First-principles data

Calculations on the Ba-Pd-Cd compound Ba$_{2}$Pd$_{6}$Cd$_{11}$ (No. 166) with r²SCAN yield a net spin moment of 0.00 μB per atom.
Calculations on Mn$_{2}$NaSbS (No. 109) with r²SCAN+rVV10 yield a net spin moment of 0.00 μB per atom.
Calculations on K2MnTiS4 (C2) with GGA-PBE yield a net spin moment of 0.00 μB per atom.
With r²SCAN, we obtain for Mg$_{2}$FeGa$_{3}$S$_{8}$ (magnesium iron gallium sulfide) (No. 44) a net spin moment of 0.00 μB per atom.
Calculations on Ni$_{3}$PtB (nickel platinum boride) (No. 221) with r²SCAN yield a net spin moment of 0.17 μB per atom.
Calculations on CsBa2Cr2F11 (I4/mmm) with r²SCAN+U yield a net spin moment of 0.00 μB per atom.
With r²SCAN+U, we obtain for Sr$_{2}$TaVO$_{6}$ (strontium tantalum vanadium oxide) (No. 12) a net spin moment of 0.00 μB per atom.
Calculations on cobalt tetraboride (CoB$_{4}$) (No. 58) with r²SCAN yield a net spin moment of 0.24 μB per atom.